First-principles data

According to RPBE, the (11-20) surface of ZnGa11N12 [P31m] (slab: large) has an adsorption energy of F by RPBE of 0.15 eV.
According to RPBE, the (101) facet of tetragonal GaFe [#123] (slab: large) has an adsorption energy of F by RPBE of -0.14 eV.
At the RPBE level, the (111) surface of FeNiAs [Pm] (slab: large) shows an adsorption energy of F by RPBE of -0.45 eV.
At the RPBE level, the (0001) facet of trigonal Au₂Ti₄C₂N [#164] (slab: large) shows an adsorption energy of F by RPBE of 0.46 eV.